Compound, Symmetry, Theory, Nearest neighbours (Zn–Zn) [Å], Nearest neighbours (Zn–Al) [Å], Nearest neighbours (Mg–Zn) [Å]
Mg2ZnAl2 intermetallic, "C2/c, no. 15", r²SCAN, 2.46, 2.60, 2.86